DFT results

* amorphous phase of InGaZnO4 (270 K/ps quench), Zn atom (neighbours O at 1.86, 1.88 and 2.00 Å; nearest metal In at 2.82 Å; 4.59 Å from the defect) at an O vacancy holding one H (charge 0; as H on metal; the missing O was bonded to 1 In and 2 Ga; nearest metals Ga at 1.7 Å, Ga at 1.7 Å, Zn at 2.9 Å, In at 3.4 Å and Zn at 3.5 Å): DFT (r2SCAN) (remark: a learned potential made the glass; this form is never the stable one in HSE06) net s spin on the atom (in its PAW sphere) 0.021 electrons, net p spin on the atom (in its PAW sphere) 0.043 electrons, net d spin on the atom (in its PAW sphere) 0.021 electrons